Simulation summary

1. scandium dioxide (ScO2) (C2/m), +2.4% biaxial strain parallel to (001), zero out-of-plane strain: HSE06 hybrid DFT (remark: doubtful: two programs disagree under PBEsol) energy relative to the unstrained cell 15.95 meV/atom
2. ordered Sn0.5Ge0.5S0.5Se1.5 (P3m1), +0.8% isotropic strain within the (0001) plane: SevenNet-0+D3(BJ) (machine-learned potential) energy relative to the unstrained cell 1.086 meV/atom, mean in-plane stress, positive in tension 0.896 GPa
3. CoPt2Ni9 intermetallic (P4/mmm), +0.8% strain applied along the [100] axis: EAM (force field) energy relative to the unstrained cell 0.267 meV/atom, uniaxial stress, positive in tension 0.961 GPa
4. Mg2Cd3ZnO6 (magnesium cadmium zinc oxide) (P2/m), -1.5% strain applied along the [010] axis: r2SCAN meta-GGA energy relative to the unstrained cell 1.603 meV/atom, uniaxial stress, positive in tension -2.754 GPa
5. Au2Pb3 intermetallic (P63/mmc), +1% isotropic strain within the (0001) plane: PET-MAD-S 1.6 (machine-learned potential) energy relative to the unstrained cell 1.079 meV/atom, mean in-plane stress, positive in tension 0.627 GPa
6. cadmium bromide (CdBr2), two-dimensional structure, uniaxially strained in-plane by +2%, normal to a shortest lattice vector, remaining dimensions unchanged: DFT-LDA energy relative to the unstrained cell 1.717 meV/atom, uniaxial stress, positive in tension 0.601 N/m
7. PdGeS (Pca21), +1.5% isotropic strain within the (010) plane: PET-MAD-S 1.6 (machine-learned potential) energy relative to the unstrained cell 5.578 meV/atom, mean in-plane stress, positive in tension 3.321 GPa
8. SnPtO4 (tin platinum oxide) (Cmmm), +0.75% isotropic strain within the (100) plane: r2SCAN+D3(BJ) energy relative to the unstrained cell 2.392 meV/atom, mean in-plane stress, positive in tension 4.399 GPa
9. MgSc2Fe (P4/mmm), +2% biaxial strain in the (001) plane, other dimensions held: SevenNet-0 (machine-learned potential) energy relative to the unstrained cell 9.000 meV/atom, mean in-plane stress, positive in tension 3.544 GPa
10. keatite (silica), -4.5% [110] uniaxial strain, lateral dimensions fixed: Vashishta (force field) energy relative to the unstrained cell 5.781 meV/atom, uniaxial stress, positive in tension -3.034 GPa
11. 413 MAX phase AlTi4N3, +3.6% shear deformation between [1-100] and [11-20]: HSE06 hybrid DFT energy relative to the unstrained cell 7.491 meV/atom, shear stress 5.962 GPa
12. Pd8TeSe (C2), +2% biaxial strain in the (001) plane: PET-MAD-S 1.6 (machine-learned potential) energy relative to the unstrained cell 3.851 meV/atom, mean in-plane stress, positive in tension 1.714 GPa
13. YWO4 (yttrium tungsten oxide) (Cmmm), +1.5% isotropic strain within the (010) plane: SevenNet-l3i5 (machine-learned potential) energy relative to the unstrained cell 8.535 meV/atom, mean in-plane stress, positive in tension 6.495 GPa
14. YMnFeGe2 (yttrium manganese iron germanide) (I-4m2), +1.5% isotropic strain within the (001) plane: DFT (PBEsol) energy relative to the unstrained cell 3.621 meV/atom, mean in-plane stress, positive in tension 2.761 GPa
15. W3Co2Al3 (P-62m), +1.2% biaxial strain in the (11-20) plane: EAM (force field) (remark: doubtful: the cells may differ in a second way, such as a distortion that only some of them made, so their differences needn't come from the stated change) energy relative to the unstrained cell -78.37 meV/atom, mean in-plane stress, positive in tension 1.855 GPa
16. Li2MgNi3H9 (lithium magnesium nickel hydride) (P-3m1), -3% isotropic strain within the (0001) plane: PET-OMat-S (machine-learned potential) energy relative to the unstrained cell 7.566 meV/atom, mean in-plane stress, positive in tension -5.622 GPa
17. TiCo2NiSi5 (titanium cobalt nickel silicide) (P3m1), +1.6% strain applied along the [11-20] axis: GFN1-xTB (tight binding) energy relative to the unstrained cell 1.695 meV/atom, uniaxial stress, positive in tension 2.374 GPa
18. Y4Pt3Ga intermetallic (Pmm2), +1% isotropic strain within the (001) plane: PET-OMAD-S (machine-learned potential) energy relative to the unstrained cell 1.470 meV/atom, mean in-plane stress, positive in tension 1.057 GPa
19. Hf2Sc4CuAu intermetallic (Pmmm), +3% shear deformation between [010] and [001]: PET-OMat-S (machine-learned potential) energy relative to the unstrained cell 3.179 meV/atom, shear stress 1.629 GPa
20. ilmenite-type zinc metasilicate, +3.6% strain applied along the [0001] axis: DFT (PBEsol) energy relative to the unstrained cell 9.261 meV/atom, uniaxial stress, positive in tension 9.165 GPa
21. Pt2Ge2TeSe (P21), +2% uniaxial strain along [010], other dimensions held: PET-OMAD-S (machine-learned potential) energy relative to the unstrained cell 5.065 meV/atom, uniaxial stress, positive in tension 4.114 GPa
22. C12H16Cl2AuN4O2 (P-1), +1.6% biaxial strain in the (001) plane: rVV10 energy relative to the unstrained cell 0.356 meV/atom, mean in-plane stress, positive in tension 0.339 GPa
23. In2GaS (Cmcm), -2% biaxial strain in the (010) plane: HSE06 hybrid DFT (remark: doubtful) energy relative to the unstrained cell 5.912 meV/atom
24. Mo4WAl intermetallic (C2/m), +2% isotropic strain within the (001) plane: EAM (force field) energy relative to the unstrained cell 14.68 meV/atom, mean in-plane stress, positive in tension 7.207 GPa
25. Cd2LaRh intermetallic (Cmcm), +2% strain applied along the [010] axis: PET-OMAD-S (machine-learned potential) (remark: doubtful: it relaxed to a cell whose proportions differ from the given one's by over 8%) energy relative to the unstrained cell 2.230 meV/atom, uniaxial stress, positive in tension 1.472 GPa
26. CoRu2Sb (cobalt ruthenium antimonide) (Fm-3m), +2% isotropic strain within the (111) plane: SevenNet-l3i5 (machine-learned potential) energy relative to the unstrained cell 8.894 meV/atom, mean in-plane stress, positive in tension 4.761 GPa
27. W4Mo3 intermetallic (R-3m), -1.2% isotropic strain within the (0001) plane: EAM (force field) energy relative to the unstrained cell 7.277 meV/atom, mean in-plane stress, positive in tension -6.163 GPa
28. WMo2Te6 (tungsten molybdenum telluride) (C2/m), +1.2% isotropic strain within the (001) plane: rVV10 energy relative to the unstrained cell 1.788 meV/atom, mean in-plane stress, positive in tension 0.892 GPa
29. Bi2Ir2O7 (Fd-3m), +1.5% biaxial strain in the (111) plane, other dimensions held: PET-OMAD-S (machine-learned potential) energy relative to the unstrained cell 7.360 meV/atom, mean in-plane stress, positive in tension 6.141 GPa
30. selenium dioxide (SeO2) (Pmc21), -1% isotropic strain within the (010) plane: CHGNet 0.3.0+D3(BJ) (machine-learned potential) (remark: doubtful: it relaxed to a cell whose proportions differ from the given one's by over 8%) energy relative to the unstrained cell 0.411 meV/atom, mean in-plane stress, positive in tension -0.588 GPa
31. ZrTa5B6 (zirconium tantalum boride) (C2/m), -2% isotropic strain within the (001) plane: PET-MAD-S 1.6 (machine-learned potential) energy relative to the unstrained cell 15.20 meV/atom, mean in-plane stress, positive in tension -10.06 GPa
32. Ba2LaNbO6 (barium lanthanum niobium oxide) (C2/m), +4.5% shear deformation between [010] and [100]: r2SCAN meta-GGA energy relative to the unstrained cell 3.402 meV/atom, shear stress 1.709 GPa